Simulation summary

With r2SCAN, we obtain for cubic Ti₇SiN₈ [Fm3̄m, #225] a net magnetic moment μ of 0.00 μB per atom. With r2SCAN, we obtain for orthorhombic Sc₄N₃ [Cmmm, #65] (no spin) a heat of formation of -1.85 eV/atom. With r2SCAN+rVV10, we obtain for monoclinic YAl₃Se₆ [P2, #3] a mass density of 4.21 g/cm³, an E_compound − E_competing phases of 35 meV atom⁻¹ and an energy of cohesion of 4.44 eV/atom. With r2SCAN+U, we obtain for cubic NiSc₃O₆ [Pa3̄, #205] a cell volume per atom of 11.4 Å³/atom. Calculations on Ni6Fe2O9 [P-31m] with r2SCAN+U yield a cell volume per atom of 9.7 Å³/atom. Calculations on hexagonal Cr₃Fe₃Ga₂B [P6̄2m, #189] with r2SCAN yield a heat of formation of 0.03 eV/atom. With r2SCAN, we obtain for LaAlSi2 [P3m1] a mass density of 4.20 g/cm³, an E_compound − E_competing phases of 98 meV atom⁻¹, an energy of cohesion of 4.68 eV/atom and a D(EF) of 0.33 per eV per atom. With r2SCAN+D4, we obtain for rhombohedral antimony arsenide (SbAs) [R3̄m, #166] a cell volume per atom of 28.3 Å³/atom.